Computed values

The initial uptake of tetrakis(dimethylamido)hafnium after the inhibitor bis(dimethylamino)dimethylsilane (100 Pa; a layer with a one-molecule gap in each cell wherever it stays) on clean (110) surface of tungsten in comparison with amorphous HfO2 bearing 6.7 OH per square nanometer (precursor at 10 Pa) was studied in transition-state theory on rev-vdW-DF2//r2SCAN+rVV10 (no better than guessing on published processes) (remark: this method missed its lab check on sticking probabilities; first steps on ideal surfaces, not a film's selectivity; one patch of a glass that a learned potential made; this approach missed its lab check on selectivity; uptake on HfO2 may be too high; uptake on W(110) may be too high), where its log10 of the W(110)/HfO2 uptake rate ratio at 150 °C equals 0.0, its log10 of the W(110)/HfO2 uptake rate ratio at 250 °C equals 0.0 and its log10 of the W(110)/HfO2 uptake rate ratio at 350 °C equals 0.3.